Simulation summary

thallic sulfide (Tl<sub>2</sub>S<sub>3</sub>) (Cmc2<sub>1</sub>) was studied in r2SCAN+rVV10, where its nearest-neighbour S–S distance equals 2.08 angstrom and its shortest Tl–S distance equals 3.08 angstrom. Within r²SCAN, Au<sub>4</sub>Mg<sub>2</sub>Y<sub>3</sub> (Amm2) is found to have an optical reflectivity R at 450 nm of 54 %, an optical reflectivity R at 550 nm of 60 %, an optical reflectivity R at 633 nm of 58 % and an optical reflectivity R at 650 nm of 57 %. Sn<sub>4</sub>Cu<sub>2</sub>Sr<sub>3</sub> (C2/m) was studied in r²SCAN, where its formation energy equals -0.54 eV/atom. Within r²SCAN, BaAg2Zn2 (P-1) is found to have a formation energy of -0.18 eV/atom. Within r2SCAN+rVV10, Fr2AgScBr6 (Fm-3m) is found to have an energy separation between the two highest valence bands of 0.00 eV. CuRbCs<sub>4</sub>Sb<sub>2</sub> (R-3m) was studied in r2SCAN+rVV10, where its electron DOS effective mass equals 0.24 m_0, its effective density of states in the conduction band at room temperature equals 2.9e+18 cm^-3, its energy difference between the first and second conduction bands equals 0.49 eV, its effective mass of a hole (m*<sub>h</sub>) equals 1.2 m_0, its m<sub>h</sub>* (DOS) equals 2.4 m_0 and its N<sub>v</sub> at room temperature equals 9.3e+19 cm^-3. Sn<sub>3</sub>Sc (Cmcm) was studied in r²SCAN, where its density of states at the Fermi energy equals 0.37 per eV per atom. MnSr<sub>2</sub>S<sub>2</sub>F<sub>2</sub> (P-4m2) was studied in r²SCAN, where its formation energy equals -2.82 eV/atom. Ni<sub>4</sub>HfCaSi<sub>4</sub> (P4/mmm) was studied in r²SCAN, where its unscreened intraband plasma energy equals 4.67 eV, its minimum unscreened plasma energy over polarizations equals 4.55 eV, its lowest volume plasmon energy E<sub>p</sub> equals 17.82 eV, its localised surface plasmon Q factor (−ε<sub>1</sub>/ε<sub>2</sub>) for 633 nm light equals 0.23, its absorptance averaged over the solar spectrum in the opaque limit equals 42 % and its daylight transmittance of a 10 nm film equals 38 %. Within r²SCAN, AuRhY<sub>2</sub> (P4/mmm) is found to have an interband ε<sub>2</sub> at 3 eV of 7.3 and an interband ε<sub>2</sub> at 5 eV of 9.3. Within r²SCAN, Ho2Ni2In (Cmmm) is found to have a Bader partial charge averaged over Ho sites of 1.46 e, a Bader partial charge averaged over Ni sites of -1.03 e and a Bader partial charge averaged over In sites of -0.85 e. PtRhTi<sub>2</sub> (P4/mmm) was studied in r²SCAN, where its wavelength of the reflectance dip equals 460 nm and its reflectance at the local minimum of the reflection spectrum equals 50 %. ZnCoLa (C2/m) was studied in r²SCAN, where its bare plasma frequency ω<sub>pl</sub> equals 2.03 eV, its square root of the mean-square Fermi velocity equals 2.20 ×10⁵ m/s, its ρλ equals 28.2 ×10⁻¹⁶ Ω m², its smallest principal plasma frequency equals 1.52 eV, its maximum plasma energy ħω_p equals 2.32 eV and its ρ × λ (best axis) equals 21.1 ×10⁻¹⁶ Ω m². Within r²SCAN, Zn<sub>4</sub>Au<sub>5</sub>Sc (P4/mmm) is found to have a density of states at the Fermi energy of 0.30 per eV per atom. Within HSE, MnSrKCl<sub>6</sub> (C2/c) is found to have a computed E<sub>g</sub> of 1.81 eV. Al<sub>9</sub>Ni<sub>2</sub>Y (I4<sub>1</sub>/amd) was studied in r²SCAN, where its shortest Ni–Al distance equals 2.51 angstrom, its nearest-neighbour Al–Al distance equals 2.57 angstrom and its shortest Y–Al distance equals 3.24 angstrom.